Relaxed structures from a DFT study of these cases:
- an O vacancy with 2 N in place of 2 O beside it near the interface of monoclinic HfO2(001) on amorphous SiO2
- an O vacancy near the interface of monoclinic HfO2(001) on amorphous SiO2

They can include metastable forms and reference structures, such as a clean host or a free molecule. Learned potentials proposed many of the starting structures, and made any amorphous part.

A periodic cell (Hf50N2O175Si39, charge -4), relaxed in r2SCAN:
266
Lattice="11.4649 0 0 0.1224 11.5557 0 0 0 26.6217" pbc="T T T"
O 10.543 1.789 0.104
O 0.492 4.14 0.101
O 2.852 8.66 0.087
O 7.91 8.825 0.1
O 3.464 11.32 0.1
O 1.172 6.741 0.197
O 6.066 4.213 0.29
O 2.699 2.278 0.436
O 7.408 0.265 0.55
O 9.569 5.305 0.543
O 0.549 9.31 0.512
Hf 5.661 11.42 0.718
O 5.38 7.033 0.811
Hf 3.456 6.786 1.014
Hf 9.963 9.022 0.994
Hf 7.681 4.487 1.242
Hf 9.121 0.777 1.366
Hf 0.782 2.236 1.418
Hf 4.678 3.189 1.399
Hf 0.075 5.589 1.597
Hf 2.393 10.105 1.575
O 1.155 0.278 1.737
O 8.168 2.664 1.738
O 3.566 4.883 1.742
Hf 6.787 7.982 1.698
O 5.867 9.746 1.903
O 10.601 7.38 2.001
O 5.423 1.442 2.346
O 10.088 10.66 2.367
O 7.701 6.157 2.47
O 10.469 1.756 2.646
O 0.891 3.934 2.578
O 3.305 8.376 2.558
O 8.577 8.656 2.734
O 6.232 4.018 2.819
O 1.709 6.346 2.778
O 3.856 10.971 2.787
O 8.054 0.518 3.236
O 3.471 2.84 3.221
O 10.296 5.139 3.245
O 1.244 9.76 3.269
O 5.876 7.592 3.516
Hf 0.221 0.161 3.599
Hf 7.138 2.282 3.664
Hf 2.578 4.645 3.709
Hf 9.483 6.962 3.728
Hf 4.836 9.367 3.771
Hf 3.951 1.056 4.06
Hf 10.912 3.263 4.095
Hf 1.75 7.985 4.117
Hf 8.668 10.314 4.089
Hf 6.303 5.684 4.185
O 2.004 0.652 4.527
O 8.83 3.02 4.479
O 4.305 5.41 4.462
O 6.65 10.013 4.485
O 11.212 7.579 4.561
O 5.858 1.327 5.031
O 10.525 10.594 5.033
O 1.358 3.618 5.122
O 8.205 5.938 5.116
O 3.625 8.263 5.143
O 11.148 1.486 5.333
O 6.584 3.798 5.378
O 2.038 6.086 5.401
O 8.943 8.396 5.4
O 4.394 10.718 5.388
O 3.604 2.046 5.93
O 10.51 4.353 5.935
O 1.348 8.988 5.931
O 8.259 11.325 5.912
O 5.939 6.604 6.059
Hf 1.596 1.723 6.287
Hf 8.499 4.035 6.307
Hf 6.284 10.953 6.329
Hf 3.904 6.361 6.371
Hf 10.838 8.636 6.353
Hf 9.902 0.404 6.686
Hf 5.325 2.744 6.723
Hf 0.757 5.045 6.769
Hf 7.683 7.36 6.808
Hf 3.091 9.664 6.753
O 8.953 2.219 7.117
O 4.339 4.521 7.107
O 2.163 11.457 7.106
O 11.306 6.862 7.23
O 6.723 9.145 7.15
O 10.874 10.284 7.633
O 6.201 1.04 7.665
O 1.65 3.348 7.708
O 8.575 5.651 7.74
O 3.986 7.977 7.722
O 0.085 1.288 7.911
O 7.019 3.617 7.963
O 2.445 5.927 8.038
O 4.767 10.509 7.997
O 9.344 8.197 8.083
O 8.792 0.055 8.519
O 1.985 9.286 8.519
O 4.287 2.419 8.576
O 11.148 4.704 8.6
O 6.679 7.049 8.674
Hf 7.879 1.856 8.893
Hf 1.057 11.111 8.89
Hf 3.329 4.209 8.973
Hf 5.609 8.808 9.008
Hf 10.243 6.509 9.074
Hf 0.162 2.871 9.343
Hf 4.638 0.573 9.362
Hf 7.122 5.203 9.379
Hf 9.327 9.846 9.418
Hf 2.504 7.56 9.453
O 2.662 0.224 9.721
O 9.614 2.439 9.831
O 5.127 4.897 9.773
O 7.327 9.502 9.82
O 0.533 7.07 9.957
O 4.436 7.59 10.225
O 11.222 10.105 10.191
O 6.565 0.822 10.27
O 2.006 3.186 10.269
O 8.986 5.337 10.344
O 0.395 0.988 10.468
O 7.319 3.296 10.503
O 2.845 5.566 10.645
O 5.011 10.18 10.669
O 9.684 7.866 10.804
O 2.119 8.859 11.126
O 4.299 1.568 11.153
O 11.232 3.859 11.223
O 8.907 10.917 11.187
Hf 9.197 3.618 11.539
Hf 4.766 6.006 11.537
O 6.782 6.181 11.461
Hf 2.215 1.17 11.626
Hf 6.961 10.443 11.661
Hf 6.086 2.223 11.785
Hf 0.16 8.195 11.766
Hf 10.786 11.524 11.853
Hf 1.539 4.535 11.977
Hf 3.469 9.869 12.222
O 5.089 3.99 12.379
Hf 8.417 7.069 12.399
O 7.504 8.792 12.519
O 1.529 6.777 12.608
O 10.964 9.754 12.672
O 9.625 1.638 12.765
O 2.6 2.929 12.823
O 7.166 0.656 12.918
O 4.096 7.544 12.904
N 0.823 0.598 13.028
O 7.622 3.076 13.022
O 9.351 4.944 13.054
O 5.229 10.699 13.186
O 3.307 5.217 13.309
O 10.524 7.047 13.254
Si 3.989 3.463 13.494
Si 8.245 1.702 13.607
O 4.939 1.892 13.62
O 0.467 4.691 13.643
Si 2.833 6.775 13.569
Si 10.603 5.524 13.919
N 2.038 9.748 13.979
Si 5.024 0.361 14.254
Si 0.981 11.129 14.331
O 8.054 6.852 14.4
O 10.89 10.818 14.911
O 3.954 3.621 15.082
O 2.551 7.266 15.091
O 3.719 0.219 15.15
O 8.241 1.703 15.248
O 6.165 0.274 15.406
Si 2 8.787 15.367
O 10.416 5.299 15.537
O 9.271 8.831 15.637
O 1.359 0.155 15.84
Si 8.292 7.547 15.807
O 0.48 8.677 15.974
Si 10.627 9.636 15.965
Si 6.948 1.413 16.216
Si 2.923 11.19 16.319
O 6.867 7.956 16.447
O 6.067 2.767 16.469
Si 4.663 3.59 16.496
O 2.916 9.571 16.5
O 4.862 5.148 16.879
O 8.912 6.642 17.045
Si 10.224 5.709 17.076
O 3.582 2.94 17.501
O 10.412 10.251 17.453
O 11.528 6.524 17.599
O 4.614 7.706 17.637
O 3.295 0.279 17.723
O 7.281 0.803 17.684
Si 6.104 8.351 17.787
Si 4.196 6.168 17.94
O 6.289 9.946 17.902
O 2.602 6.002 18.068
O 10.054 4.524 18.222
Si 3.084 1.721 18.412
Si 1.178 6.34 18.743
Si 7.089 11.111 18.688
O 1.516 1.881 18.758
Si 10.153 10.568 18.99
O 6.638 7.735 19.213
O 4.888 5.744 19.342
O 8.545 10.667 19.274
O 10.805 0.379 19.38
O 1.327 7.679 19.619
O 4.009 1.774 19.726
Si 10.718 4.335 19.718
O 0.668 5.136 19.709
Si 0.41 1.478 19.872
O 10.789 9.396 19.921
O 6.055 11.465 19.881
O 11 2.805 20.132
Si 6.109 6.483 20.091
O 7.345 5.481 20.321
O 1.876 10.079 20.433
Si 0.757 8.894 20.492
Si 4.865 0.811 20.69
O 9.77 4.9 20.909
O 1.226 0.952 21.188
O 5.471 6.875 21.537
O 3.854 11.511 21.516
O 5.839 1.744 21.561
Si 8.303 5.05 21.555
Si 2.249 11.193 21.57
O 5.203 4.233 21.977
O 0.571 8.46 22.042
O 7.731 3.631 22.152
Si 6.225 3.047 22.412
Si 5.006 5.728 22.594
O 8.267 6.229 22.684
O 1.766 10.562 22.994
O 3.514 5.871 23.116
Si 0.745 9.329 23.408
O 6.038 2.538 23.935
O 5.99 5.819 23.868
O 10.766 9.847 23.879
Si 7.366 6.627 24.006
O 7.069 8.184 24.244
O 10.106 0.721 24.333
O 1.641 4.802 24.382
O 11.367 2.927 24.457
O 8.265 10.394 24.466
O 3.537 1.401 24.58
Si 3.171 5.22 24.588
O 1.307 8.406 24.596
O 10.612 5.408 24.756
Si 9.79 10.776 24.777
Si 4.761 2.446 24.924
O 4.058 3.89 24.868
Si 0.311 4.346 25.122
Si 11.159 1.543 25.237
O 8.104 6.032 25.308
Si 7.244 9.43 25.308
O 1.142 0.807 25.485
O 3.472 6.245 25.729
O 5.906 10.201 25.703
Si 9.651 6.196 25.79
Si 2.703 1.039 25.951
O 10.125 7.702 25.978
Si 1.354 8.228 26.209
O 5.195 1.869 26.38
O 9.955 10.735 26.382

A periodic cell (Hf50N2O175Si39, charge -3, net moment 1 μB), relaxed in r2SCAN:
266
Lattice="11.4649 0 0 0.1224 11.5557 0 0 0 26.6217" pbc="T T T"
O 10.538 1.796 0.109
O 0.514 4.133 0.092
O 2.859 8.654 0.084
O 7.918 8.827 0.104
O 3.47 11.313 0.097
O 1.172 6.738 0.205
O 6.101 4.199 0.292
O 2.735 2.275 0.434
O 9.595 5.303 0.54
O 0.559 9.306 0.512
O 7.441 0.26 0.592
Hf 5.679 11.419 0.707
O 5.395 7.027 0.8
Hf 3.475 6.782 0.998
Hf 9.97 9.021 0.988
Hf 7.71 4.495 1.246
Hf 0.811 2.242 1.324
Hf 9.135 0.796 1.393
Hf 4.699 3.194 1.392
Hf 0.09 5.588 1.6
Hf 2.394 10.1 1.565
O 3.568 4.88 1.735
Hf 6.789 7.988 1.694
O 1.161 0.279 1.754
O 8.235 2.683 1.77
O 5.852 9.745 1.895
O 10.602 7.371 2.003
O 5.44 1.444 2.352
O 10.099 10.676 2.375
O 7.709 6.165 2.465
O 0.872 3.87 2.579
O 3.286 8.367 2.561
O 10.619 1.746 2.704
O 8.582 8.668 2.731
O 6.249 4.018 2.816
O 1.693 6.314 2.791
O 3.843 10.968 2.792
O 3.485 2.842 3.213
O 10.288 5.135 3.243
O 8.092 0.547 3.264
O 1.226 9.741 3.267
O 5.875 7.594 3.511
Hf 0.209 0.07 3.623
Hf 7.127 2.292 3.682
Hf 2.582 4.632 3.708
Hf 9.471 6.978 3.732
Hf 4.824 9.364 3.77
Hf 3.953 1.057 4.05
Hf 10.859 3.328 4.138
Hf 1.748 7.959 4.13
Hf 8.652 10.315 4.098
Hf 6.298 5.689 4.186
O 1.957 0.722 4.457
O 8.827 3.045 4.485
O 4.299 5.406 4.456
O 6.638 10.027 4.473
O 11.207 7.564 4.566
O 5.851 1.325 5.03
O 10.529 10.583 5.023
O 1.313 3.627 5.103
O 8.199 5.94 5.114
O 3.621 8.26 5.144
O 11.144 1.484 5.313
O 6.577 3.791 5.377
O 2.038 6.081 5.404
O 8.937 8.401 5.393
O 4.373 10.726 5.377
O 3.585 2.043 5.912
O 10.487 4.372 5.945
O 1.341 8.979 5.923
O 8.257 11.307 5.92
O 5.933 6.597 6.056
Hf 1.578 1.727 6.293
Hf 8.466 4.048 6.337
Hf 6.268 10.952 6.334
Hf 3.9 6.357 6.381
Hf 10.831 8.628 6.364
Hf 9.89 0.413 6.698
Hf 5.307 2.739 6.731
Hf 0.755 5.055 6.79
Hf 7.673 7.365 6.817
Hf 3.083 9.658 6.758
O 8.939 2.223 7.111
O 4.33 4.516 7.104
O 6.707 9.144 7.14
O 2.132 11.449 7.064
O 11.306 6.865 7.24
O 10.863 10.286 7.62
O 6.193 1.036 7.661
O 1.639 3.346 7.695
O 8.563 5.652 7.745
O 3.977 7.971 7.723
O 0.072 1.291 7.903
O 7.004 3.618 7.965
O 2.436 5.921 8.039
O 4.752 10.508 7.984
O 9.336 8.195 8.077
O 8.792 0.062 8.519
O 1.978 9.288 8.514
O 4.276 2.415 8.567
O 11.143 4.708 8.601
O 6.671 7.053 8.672
Hf 7.868 1.858 8.904
Hf 1.044 11.111 8.886
Hf 3.324 4.209 8.982
Hf 5.595 8.809 9.015
Hf 10.233 6.513 9.09
Hf 4.629 0.567 9.368
Hf 0.15 2.873 9.351
Hf 7.111 5.209 9.397
Hf 9.315 9.845 9.427
Hf 2.497 7.561 9.467
O 2.647 0.242 9.691
O 9.603 2.444 9.824
O 5.117 4.892 9.772
O 7.316 9.507 9.811
O 0.527 7.067 9.963
O 4.432 7.588 10.225
O 11.215 10.112 10.182
O 6.56 0.827 10.268
O 1.999 3.19 10.262
O 8.983 5.339 10.346
O 0.383 0.99 10.462
O 7.313 3.299 10.505
O 2.839 5.569 10.646
O 4.999 10.186 10.657
O 9.676 7.873 10.795
O 4.29 1.571 11.144
O 2.115 8.858 11.125
O 11.225 3.853 11.223
O 8.898 10.914 11.184
Hf 4.756 6.003 11.549
O 6.775 6.174 11.454
Hf 2.204 1.175 11.619
Hf 9.19 3.614 11.55
Hf 6.947 10.444 11.662
Hf 6.077 2.224 11.789
Hf 0.154 8.19 11.774
Hf 10.779 11.525 11.855
Hf 1.532 4.536 11.985
Hf 3.443 9.878 12.246
O 5.08 3.99 12.382
Hf 8.408 7.069 12.406
O 7.487 8.789 12.507
O 1.526 6.777 12.612
O 10.955 9.753 12.665
O 9.616 1.639 12.759
O 2.594 2.928 12.819
O 7.158 0.654 12.914
O 4.095 7.533 12.903
N 0.819 0.599 13.021
O 7.614 3.073 13.023
O 9.34 4.943 13.056
O 10.515 7.043 13.244
O 5.218 10.706 13.176
O 3.297 5.213 13.313
Si 3.981 3.458 13.5
Si 8.237 1.698 13.61
O 4.931 1.891 13.615
O 0.455 4.689 13.641
Si 2.829 6.772 13.576
Si 10.593 5.523 13.923
N 2.03 9.753 13.976
Si 5.021 0.361 14.254
Si 0.975 11.14 14.335
O 8.054 6.859 14.398
O 10.885 10.825 14.904
O 3.708 0.212 15.136
O 3.941 3.61 15.087
O 2.549 7.272 15.092
O 8.238 1.697 15.246
O 6.16 0.276 15.405
Si 1.993 8.792 15.369
O 10.411 5.305 15.538
O 9.265 8.841 15.628
O 1.356 0.162 15.838
Si 8.291 7.553 15.809
O 0.471 8.682 15.963
Si 10.619 9.644 15.962
Si 6.944 1.413 16.22
Si 2.921 11.198 16.32
O 6.863 7.955 16.441
O 6.065 2.77 16.461
Si 4.662 3.595 16.498
O 2.908 9.578 16.498
O 4.863 5.156 16.865
O 8.918 6.653 17.044
Si 10.226 5.716 17.08
O 10.412 10.258 17.45
O 3.589 2.953 17.517
O 0.071 6.526 17.595
O 4.615 7.711 17.639
O 3.306 0.291 17.714
O 7.276 0.806 17.686
Si 6.106 8.353 17.785
Si 4.202 6.17 17.936
O 6.294 9.948 17.897
O 2.61 6.003 18.065
O 10.056 4.53 18.223
Si 3.091 1.727 18.418
Si 1.186 6.339 18.74
Si 7.092 11.109 18.689
O 1.523 1.877 18.763
Si 10.156 10.57 18.989
O 6.647 7.735 19.208
O 4.902 5.74 19.333
O 8.549 10.669 19.273
O 10.811 0.377 19.383
O 1.333 7.677 19.619
O 4.016 1.769 19.732
Si 10.728 4.336 19.715
O 0.678 5.134 19.704
Si 0.415 1.477 19.874
O 10.793 9.394 19.915
O 6.057 11.455 19.884
O 11.005 2.805 20.131
Si 6.12 6.481 20.083
O 7.357 5.48 20.32
O 1.88 10.078 20.438
Si 0.76 8.893 20.487
Si 4.871 0.803 20.693
O 9.785 4.903 20.911
O 1.228 0.951 21.195
Si 8.317 5.048 21.549
O 5.483 6.868 21.533
O 3.858 11.51 21.524
O 5.849 1.732 21.567
Si 2.253 11.193 21.571
O 5.218 4.223 21.979
O 0.571 8.46 22.041
O 7.747 3.626 22.148
Si 6.245 3.039 22.404
Si 5.023 5.72 22.587
O 8.28 6.222 22.687
O 1.772 10.562 23.002
O 3.53 5.856 23.114
Si 0.756 9.323 23.403
O 6.063 2.535 23.935
O 5.998 5.816 23.87
O 10.782 9.839 23.898
Si 7.377 6.618 24.002
O 7.08 8.177 24.25
O 10.114 0.715 24.336
O 1.666 4.768 24.375
O 11.342 2.938 24.456
O 8.279 10.391 24.472
O 3.558 1.398 24.575
Si 3.191 5.206 24.581
O 1.315 8.394 24.594
O 10.644 5.433 24.759
Si 9.804 10.77 24.784
Si 4.789 2.441 24.918
O 4.082 3.884 24.895
Si 0.324 4.35 25.109
Si 11.15 1.554 25.231
O 8.119 6.031 25.312
Si 7.259 9.423 25.302
O 1.147 0.85 25.524
O 3.467 6.238 25.725
O 5.929 10.212 25.704
Si 9.664 6.202 25.788
Si 2.731 1.037 25.941
O 10.132 7.71 25.985
Si 1.36 8.221 26.202
O 5.217 1.856 26.378
O 9.965 10.741 26.394

A periodic cell (Hf50N2O175Si39, charge -2), relaxed in r2SCAN:
266
Lattice="11.4649 0 0 0.1224 11.5557 0 0 0 26.6217" pbc="T T T"
O 0.526 4.076 0.045
O 10.495 1.825 0.084
O 2.881 8.643 0.071
O 7.945 8.833 0.102
O 3.457 11.315 0.067
O 1.179 6.722 0.202
O 6.161 4.169 0.282
O 2.771 2.294 0.489
O 9.652 5.299 0.526
O 0.589 9.304 0.501
O 7.456 0.255 0.595
O 5.464 7.029 0.731
Hf 5.679 11.408 0.699
Hf 3.558 6.79 0.96
Hf 9.998 9.019 0.982
Hf 0.776 2.236 1.22
Hf 7.76 4.498 1.239
Hf 9.118 0.794 1.399
Hf 4.739 3.201 1.384
Hf 2.411 10.099 1.545
Hf 0.141 5.586 1.597
O 1.193 0.314 1.746
O 3.622 4.906 1.729
Hf 6.831 7.985 1.685
O 8.318 2.695 1.786
O 5.877 9.736 1.876
O 10.644 7.364 1.996
O 5.482 1.446 2.337
O 10.132 10.694 2.372
O 0.925 3.775 2.531
O 7.754 6.171 2.45
O 3.297 8.359 2.545
O 10.816 1.755 2.718
O 8.623 8.671 2.719
O 3.875 10.976 2.738
O 6.301 4.023 2.805
O 1.69 6.276 2.821
O 3.57 2.872 3.216
O 10.339 5.13 3.224
O 8.144 0.57 3.263
O 1.258 9.746 3.261
O 5.887 7.588 3.477
Hf 0.222 0.02 3.65
Hf 7.158 2.314 3.698
Hf 2.64 4.632 3.711
Hf 9.508 6.986 3.731
Hf 4.845 9.366 3.744
Hf 3.984 1.063 4.024
Hf 1.781 7.943 4.145
Hf 8.673 10.315 4.104
Hf 10.881 3.368 4.162
Hf 6.331 5.698 4.187
O 1.947 0.812 4.366
O 6.661 10.028 4.446
O 8.873 3.057 4.484
O 4.334 5.415 4.458
O 11.241 7.549 4.577
O 5.878 1.335 5.014
O 10.559 10.578 5.017
O 1.336 3.658 5.076
O 8.239 5.951 5.096
O 3.656 8.276 5.137
O 11.164 1.492 5.301
O 4.378 10.75 5.31
O 6.619 3.801 5.367
O 2.089 6.105 5.426
O 8.976 8.416 5.379
O 3.607 2.046 5.885
O 1.369 8.983 5.915
O 8.283 11.333 5.891
O 10.53 4.408 5.952
O 5.975 6.625 6.035
Hf 1.6 1.758 6.281
Hf 8.498 4.076 6.349
Hf 6.28 10.982 6.301
Hf 3.943 6.39 6.407
Hf 10.866 8.633 6.376
Hf 9.907 0.442 6.7
Hf 5.318 2.762 6.736
Hf 3.117 9.677 6.749
Hf 0.803 5.094 6.817
Hf 7.71 7.384 6.823
O 2.12 11.453 6.991
O 8.986 2.257 7.109
O 4.37 4.552 7.1
O 6.764 9.183 7.116
O 11.388 6.907 7.284
O 6.227 1.052 7.649
O 10.891 10.307 7.608
O 1.667 3.37 7.669
O 8.61 5.676 7.73
O 4.023 8.004 7.729
O 0.099 1.319 7.889
O 4.771 10.551 7.869
O 7.045 3.639 7.959
O 2.492 5.961 8.09
O 9.395 8.204 8.074
O 8.809 0.089 8.484
O 4.311 2.459 8.529
O 2.035 9.322 8.538
O 11.2 4.754 8.618
O 6.696 7.066 8.643
Hf 7.901 1.896 8.915
Hf 1.08 11.146 8.863
Hf 3.386 4.246 9.009
Hf 5.645 8.865 8.974
Hf 10.312 6.558 9.139
Hf 4.707 0.566 9.334
Hf 0.174 2.904 9.344
Hf 7.17 5.24 9.386
Hf 9.366 9.882 9.394
O 2.688 0.316 9.598
Hf 2.552 7.625 9.554
O 9.625 2.454 9.838
O 5.181 4.901 9.783
O 7.421 9.443 9.782
O 0.605 7.103 10.063
O 2.016 3.253 10.237
O 11.262 10.163 10.164
O 6.613 0.913 10.272
O 9.052 5.329 10.302
O 4.502 7.653 10.264
O 5.162 10.303 10.426
O 0.416 1.046 10.452
O 7.338 3.362 10.524
O 2.931 5.589 10.719
O 9.759 7.86 10.836
O 4.321 1.664 11.056
O 8.924 10.995 11.104
O 11.243 3.844 11.227
O 2.176 8.935 11.242
O 6.869 6.212 11.432
Hf 2.282 1.214 11.496
Hf 9.21 3.661 11.548
Hf 4.858 6.069 11.54
Hf 6.961 10.467 11.574
Hf 6.076 2.287 11.808
Hf 10.788 11.516 11.806
Hf 0.232 8.207 11.914
Hf 1.537 4.561 12.011
Hf 8.458 7.15 12.43
O 5.039 4.034 12.494
O 7.514 8.845 12.491
O 10.793 9.762 12.644
Hf 3.141 10.1 12.591
O 1.585 6.723 12.659
O 2.55 2.875 12.779
N 1.089 0.2 12.881
O 7.133 0.636 12.925
O 9.687 1.531 12.874
O 7.698 3.029 13.016
O 9.318 5.028 13.024
O 5.241 10.675 12.968
O 4.172 7.294 13.059
O 10.578 7.074 13.34
Si 8.254 1.63 13.629
O 4.881 1.822 13.556
Si 3.883 3.455 13.553
O 0.387 4.646 13.627
O 3.112 5.043 13.568
Si 2.835 6.65 13.7
Si 10.571 5.525 13.952
N 1.66 9.46 14.037
Si 5.028 0.28 14.111
Si 0.826 10.96 14.308
O 8.122 6.919 14.421
O 3.731 11.29 14.72
O 10.764 10.804 14.939
O 3.83 3.305 15.153
O 2.438 7.152 15.204
O 8.133 1.606 15.263
O 5.958 0.261 15.432
Si 1.79 8.627 15.485
O 10.375 5.252 15.556
O 1.343 0.13 15.681
O 9.097 8.947 15.81
Si 8.266 7.552 15.868
O 0.288 8.625 16.131
Si 10.503 9.678 16.069
Si 2.893 11.101 16.114
Si 6.836 1.352 16.237
O 6.007 2.73 16.525
Si 4.584 3.527 16.529
O 6.787 7.795 16.458
O 2.767 9.519 16.481
O 4.753 5.124 16.739
Si 10.238 5.686 17.099
O 8.96 6.667 17.075
O 3.439 0.365 17.329
O 10.423 10.412 17.505
O 0.121 6.445 17.586
O 7.189 0.717 17.69
O 3.548 2.993 17.652
O 4.561 7.661 17.674
Si 6.065 8.276 17.792
Si 4.196 6.096 17.909
O 6.278 9.867 17.864
O 2.622 5.923 18.138
Si 3.088 1.603 18.313
O 10.061 4.514 18.256
O 1.516 1.567 18.681
Si 7.06 11.012 18.694
Si 1.2 6.311 18.769
Si 10.126 10.558 19.062
O 5 5.605 19.231
O 6.642 7.683 19.206
O 8.515 10.595 19.294
O 10.74 0.34 19.585
O 3.981 1.492 19.636
O 1.359 7.683 19.594
Si 10.755 4.307 19.734
O 0.665 5.162 19.776
Si 0.448 1.398 19.893
O 10.784 9.332 19.905
O 6.055 11.286 19.935
Si 6.143 6.397 20.043
O 11.135 2.788 20.083
O 7.397 5.433 20.32
Si 0.763 8.872 20.481
O 1.864 10.077 20.456
Si 4.868 0.674 20.687
O 9.802 4.793 20.956
O 1.291 0.954 21.228
O 5.823 1.702 21.475
O 5.458 6.792 21.47
Si 8.33 4.984 21.56
Si 2.267 11.167 21.605
O 3.88 11.437 21.602
O 5.203 4.173 21.974
O 0.58 8.429 22.035
O 7.732 3.569 22.145
Si 6.228 2.976 22.356
Si 5.027 5.678 22.561
O 8.299 6.166 22.694
O 1.759 10.54 23.03
O 3.537 5.827 23.103
Si 0.757 9.283 23.4
O 6.005 5.803 23.844
O 6.045 2.446 23.881
O 10.785 9.792 23.91
Si 7.392 6.587 23.996
O 10.133 0.678 24.305
O 7.103 8.149 24.254
O 11.239 2.969 24.404
O 1.702 4.673 24.355
O 8.288 10.38 24.472
O 3.524 1.427 24.573
Si 3.211 5.175 24.564
O 1.324 8.354 24.589
O 10.701 5.485 24.746
Si 9.816 10.739 24.78
Si 4.8 2.423 24.895
O 4.141 3.887 24.908
Si 0.325 4.345 25.062
Si 11.094 1.589 25.191
O 8.146 6.012 25.312
Si 7.272 9.404 25.296
O 1.127 1.035 25.63
O 3.451 6.223 25.705
O 5.946 10.2 25.707
Si 9.692 6.211 25.779
Si 2.753 1.082 25.966
O 10.143 7.721 25.988
Si 1.381 8.203 26.195
O 5.217 1.834 26.36
O 9.986 10.745 26.392
